Calculated properties

At the PBE level, rock-salt SSn shows a highest zone-centre vibration of the computed cell of 106.6 cm⁻¹.
At the PBEsol level, hessite (Ag2Te) shows a formation energy of 0.0 eV per atom. When it is measured, the formation enthalpy is -36 kJ/mol (298.15 K).
According to MS2, the (11-20) surface plane of AlBNP (space group P3m1) (9.5-Å-thick slab) has an ionization energy of 5.2 eV.
At the SCAN level, a neutral H interstitial in delta-MoN (space group P63mc) (32-atom cell, N-rich) (remark: doubtful: it includes the strain energy of another functional's geometry) shows a formation energy of 2.3 eV.
At the PBEsol level, the (110) surface plane of Ag2GaLi (space group Fm-3m) (9.0-Å-thick slab) shows a work function of 4.2 eV.
At the PBEsol level, As3Ga4In2P2Sb (space group P1) (remark: doubtful: the gap is so narrow that the bands may be inverted) shows a hole mass (harmonic mean over directions) of 0.057 m_e.
At the PBEsol level, the (110) surface plane of GeLaPt (space group I41md) (6.0-Å-thick slab) shows a work function of 3.6 eV.
According to PBEsol, the (11-20) surface plane of PTi (space group P63/mmc) (6.9-Å-thick slab) has a work function of 4.4 eV.
At the revPBE level, the (11-20) surface plane of CSi (space group P63/mmc) (5.7-Å-thick slab) shows a theoretical band gap of 0.0 eV. Measurements on bulk CSi (α (hexagonal), P63mc) find a band gap of 2.9 eV.
At the MACE-MPA-0 (machine-learned potential) level, the (110) surface plane of Ge (space group Ia-3) (9.7 Å thick hydrogen-passivated film) shows a surface energy relative to the bulk and H2 molecules of 0.233 J/m².
According to PBE, the (110) surface plane of S4SnTi (space group Imma) (10.2-Å-thick slab) has a theoretical smallest direct gap of 0.858 eV.
At the MACE-MPA-0 (machine-learned potential) level, Pt substituting for Fe in C15 HfFe2 (space group Fd-3m) (1 in 16) shows a substitution energy of -0.7 eV.
At the PBEsol level, ordered Mg0.5Zn0.5Al2S4 (space group F-43m) shows a transverse speed of sound in a polycrystal of 3.681 km/s and an elastic Debye temperature of 465.5 K.
At the PBE level, the (010) surface plane of AuPdSn8 (space group C222) (17.4-Å-thick slab) shows a work function of 4.1 eV.
At the PBEsol level, the (100) surface plane of HgO4S (space group Pmn21) (13.1-Å-thick slab) shows a mean distance to the nearest neighbour of 1.612 Å, a distance between the film's outermost nuclei of 12.12 Å and a shortest distance between two atoms of 1.477 Å.
At the PBE+D3(BJ) level, the (100) surface plane of Al2AsGaN2 (space group P21) (5.2-Å-thick slab) shows an ionization energy of 5.5 eV.